Calculated properties

r2SCAN+rVV10 gives neutral antisite Cu on the S sublattice in Cu$_{3}$CaS$_{3}$ (space group R$\bar{3}$) (supercell size: 28 atoms) a density of electronic states g(E) within roughly 0.4 eV on either side of the Fermi level of 0.587 states/eV per atom. optB86b-vdW predicts that the Y$_{2}$CN$_{2}$O$_{2}$ (11$\bar{2}$0) surface (space group P$\bar{3}$m1) (d$_{slab}$ = 3.7 Å) (remark: doubtful: it includes the strain energy of another functional's geometry) has a surface energy per unit area of 1.05 J/m2. GGA-PBEsol gives Ni$_{3}$PtSc$_{4}$ (space group R$\bar{3}$m) a bulk modulus B of 127 GPa. r2SCAN+rVV10 predicts that the Al$_{2}$CuCo (1 1 0) surface (space group Fm$\bar{3}$m) (d$_{slab}$ = 10.2 Å) has a surface energy per unit area of 1.82 J/m2.